Cl replacing Ti at the (131) twin boundary in C54-phase TiSi$_2$, substituting for Ti 0.7 Å from the boundary plane, one solute atom per 0.73 nm², with a the shortest axis and c the longest by r²SCAN (remark: not checked against measurements; the solute relaxes over 1 Å off that site) -> impurity segregation energy with respect to a substitutional lattice site in bulk TiSi$_2$ (negative if bound) -1.24 eV
Si substituting for Ti at the coincidence interface of C54 TiSi2(001) with Ta-terminated WC-type TaN(0001), one antisite atom per 1.38 nm², matched at 7:19 surface cells, rotated by 4.2°, TaN strained by -1.2% and -1.8%, with a the shortest axis and c the longest by r²SCAN (remark: not checked against measurements; an idealized interface, with no sites tried inside the TaN; the host has moments that may be an artifact) -> impurity segregation energy at the most favourable site with respect to a substitutional lattice site in bulk TiSi$_2$ (negative = exothermic) -3.43 eV
As substituting for Si at the coincidence interface of C54 TiSi2(001) with Ru(0001), one solute atom per 0.79 nm², matched at 1:3 surface cells, rotated by 29.9°, Ru strained by 2% and 1.4%, with a the shortest axis and c the longest by RPBE (remark: not checked against measurements; an idealized interface, with no sites tried inside the Ru) -> impurity segregation energy at the most favourable site with respect to a substitutional lattice site in bulk TiSi$_2$ (negative = exothermic) -0.07 eV
Cl substituting for Ti at the metastable form of the coincidence interface of C54 TiSi2(001) with N-terminated TiN(111), substituting for Ti 1.3 Å from the interface plane, one solute atom per 1.38 nm², matched at 7:19 surface cells, rotated by 4.2°, TiN strained by -3.1% and -3.6%, with a the shortest axis and c the longest by r²SCAN (remark: not checked against measurements; an idealized interface, with no sites tried inside the TiN; the clean interface may be only metastable; the solute relaxes over 1 Å off that site) -> impurity segregation energy with respect to a substitutional lattice site in bulk TiSi$_2$ (negative if bound) -2.10 eV